Crystal & Case & Functional & Remark & G(reactant complex) − G(separated reactants) at 25 °C [kJ/mol] & Gibbs energy of the transition state relative to the separated reactants (2 Ge-F bonds form, Ge-H breaks and H transfer, 25 °C) [kJ/mol] & ΔGPC relative to isolated reactants (T = 25 °C) [kJ/mol] \\
\hline
HF2⁻-induced Ge-H bond rupture in the Ge(SiH3)3-H cluster of SiGe, with NH4⁺, in water & 1 M pre-complexed etchant, +3 explicit H2O, direct reaction, no adduct formed & LC-ωPBE-D3(BJ)/SMD//B3LYP-D4 & this method missed its lab check & 22.2 & 139.4 & 26.2 \\